compound, case, theory, remark, result
"free-standing HfO2 slab (parent phase: tetragonal P42/nmc, orientation: (112), cation layers: 8)", "HCl adsorbed on both surfaces at 3 per 36 Å² each, indexed to lattice parameters 3.6, 3.6 and 5.2 Å", r²SCAN+rVV10, not checked against measurements; it may have no barrier to the lower form; sensitive to the arrangement of H; only metastable, "interplanar spacing of cation planes 1 and 2, indexed from the surface with the higher vacuum energy level 1.766 Å; interplanar spacing of cation planes 2 and 3, indexed from the surface with the higher vacuum energy level 1.791 Å; interplanar spacing of cation planes 3 and 4, indexed from the surface with the higher vacuum energy level 1.820 Å; interplanar spacing of cation planes 4 and 5, indexed from the surface with the higher vacuum energy level 1.789 Å; interplanar spacing of cation planes 5 and 6, indexed from the surface with the higher vacuum energy level 1.815 Å; interplanar spacing of cation planes 6 and 7, indexed from the surface with the higher vacuum energy level 1.839 Å"
scission of the Hf–O linkage in Hf(OH)3–OAl(OH)2(H2O) (cluster representing doped or mixed HfO2) by HF in the presence of H3O⁺ in water, "3 more waters included explicitly, 1 mol dm⁻³ etchant with its components already associated, metal first takes up the new ligand", ωB97M-V/SMD//B3LYP-D4, "this method missed its lab check; the metal has fewer neighbors than in many solids, so may react far more easily than its film; the metal may hold too few waters; ωB97M-V's barriers on metals are below measured ones; forms with a further bridge, which can be much lower, were left out", Gibbs free energy barrier at 25 °C (largest rise from the reactants or any preceding minimum) 46.1 kJ mol⁻¹; per-bond log10 TST rate (rate in s⁻¹) for 1 M preassociated etchant at T = 25 °C 4.7
Sn substitution for Ti at the (113) TB of C54 TiSi2, "solute coverage of one atom per 0.72 nm², a < b < c setting", RPBE, not checked against measurements; the solute relaxes over 1 Å off that site, solute segregation energy to the energetically preferred site from a substitutional site in bulk TiSi2 (negative if bound) -1.88 eV
4H-SiC, "complex formed by As on the Si site and Cl on the C site (As(Si)–Cl(C)), on the hexagonal C and hexagonal Si sites, net moment 0 μB at charge 0 and 1 μB at charge -1", HISS, depends on the cell's size; such values missed their lab check, "spectral width of the emission at T = 0 K (h⁺ capture, initial q = -1) 0.47 eV"